(110)-oriented intermetallic Nb4Ru5Zn surface [P4/mmm], film thickness 8.9 Å
functional: MACE-MPA-0 (machine-learned potential)
surface energy σ: 1.82 J/m2

(10-10)-oriented Al1 Ge1 O3 surface [P-31m], film thickness 12.6 Å
functional: vdW-DF
remark: doubtful: it includes the strain energy of another functional's geometry
surface energy σ: 1.40 J/m2

(11-20)-oriented C2 Ga1 Ge1 Hf4 surface [P-6m2], film thickness 6.5 Å
functional: GGA-PBEsol
surface energy σ: 2.43 J/m2

Mg2NiSi (magnesium nickel silicide) [P63/mmc], (10-10) face, film thickness 10.6 Å
functional: GGA-PBEsol
surface energy σ: 1.51 J/m2

In2GaAl2As5 (indium gallium aluminum arsenide) [C2], (100) face, film thickness 9.2 Å
functional: r²SCAN
surface energy σ: 0.99 J/m2

NiRhF6 (nickel rhodium fluoride) [R-3], (10-10) face, film thickness 5.7 Å
functional: r²SCAN
surface energy σ: 0.58 J/m2

MgZrAl [P-62m], (10-10) surface, 6.8 Å film
functional: HSE06
remark: doubtful: it includes the strain energy of another functional's geometry
surface energy σ: 1.59 J/m2

Pd6ZnSi (palladium zinc silicide) [I4/mmm], (100) face, film thickness 10.1 Å
functional: HSE03
remark: doubtful: it includes the strain energy of another functional's geometry
surface energy σ: 1.26 J/m2

Cs2SrMnBr6 (cesium strontium manganese bromide) [P-3m1], (10-10) face, film thickness 20.0 Å
functional: WC
remark: doubtful: it includes the strain energy of another functional's geometry
surface energy σ: 0.08 J/m2

(11-20)-oriented intermetallic Rh2Co5Ni surface [R3m], film thickness 5.1 Å
functional: r²SCAN
remark: doubtful: it includes the strain energy of another functional's geometry
surface energy σ: 2.35 J/m2

(010)-oriented Cl1 Cu1 In2 Se3 surface [Cm], film thickness 8.2 Å
functional: r²SCAN
surface energy σ: 0.46 J/m2

(010)-oriented intermetallic Au6Ag5Sn surface [C2/m], film thickness 13.1 Å
functional: r²SCAN
surface energy σ: 0.99 J/m2